formula, symmetry, functional, density of states at the Fermi level [per eV per atom]
tetragonal Sc₃ZrBi₂, P4̄m2, DFT (r2SCAN), 0.81
tetragonal Y₂RuPd, P4/mmm, DFT (r2SCAN), 0.46
orthorhombic Fe₃Ni₄Pd, Pmma, DFT (r2SCAN), 0.46
Mg5Rh2AgBi2, P4/mbm, DFT (r2SCAN), 0.36
Au2Al2Bi, I4/mmm, DFT (r2SCAN), 0.32
orthorhombic MnIr₆Al₅, Cmmm, DFT (r2SCAN), 0.14
Ti2MnPt, P4/mmm, DFT (r2SCAN), 0.60
orthorhombic SrMgIn₂, Pnma, DFT (r2SCAN), 0.31
tetragonal BaNi₂Bi₂, I4/mmm, DFT (r2SCAN), 0.56
hexagonal Sr₂ZnGeSi₂, P6₃/mmc, DFT (r2SCAN), 0.33
rhombohedral La₆Rh₂IrPt, R3, DFT (r2SCAN), 0.67
tetragonal La₂ScZrO, P4/mmm, DFT (r2SCAN), 0.37
monoclinic Zr₃RuGa₃, C2/m, DFT (r2SCAN), 0.65
hexagonal CaMo₁₃P₉, P6̄m2, DFT (r2SCAN), 0.53
Nb2AsP, Imm2, DFT (r2SCAN), 0.10
Ti2NiRhSb2, R3m, DFT (r2SCAN), 0.61
tetragonal HfPd₅Si, P4/mmm, DFT (r2SCAN), 0.20
trigonal LaScAu₂Ga₂, P3̄m1, DFT (r2SCAN), 0.34
trigonal PrAl₂Si₂, P3̄m1, DFT (r2SCAN), 0.34
tetragonal Ti₈In, I4/mmm, DFT (r2SCAN), 0.92
tetragonal YOs₂Si₂, I4/mmm, DFT (r2SCAN), 0.52
rhombohedral Y₈AuSb₃Te₄, R3̄m, r²SCAN+rVV10, 0.41
tetragonal La₃Mg, I4/mmm, DFT (r2SCAN), 1.18
monoclinic Au₂InSn₂, P2₁/m, DFT (r2SCAN), 0.41